First-principles data

1. Ba4Au2Sc2HfO8 (I4/mmm): r²SCAN (remark: without LO-TO splitting) top zone-centre optical mode 761 cm⁻¹
2. Si9O2N6(1 0 -2) surface (P21): r²SCAN (remark: may be polar) specific surface energy 1.88 J m-2